Simulation summary

Q: What does DD-r2SCAN give for interstitial tantalum in zinc-blende GaAs (No. 216) (total spin moment of 2 μB in the +1 charge state and 1 μB in the 0 charge state) (remark: such values missed their lab check)?
A: The PL FWHM (0 K, hole capture, initial charge 0) is 0.12 eV.

Task: estimate the DD-r2SCAN result for a molybdenum-for-indium substitution in zinc-blende InP (No. 216) (total spin moment of 2 μB in the +1 charge state and 1 μB in the 0 charge state) (remark: such values missed their lab check).
Answer: photoluminescence linewidth at 0 K for recombination of a conduction-band electron with the defect in charge state +1 0.11 eV and PL FWHM (0 K, hole capture, initial charge 0) 0.11 eV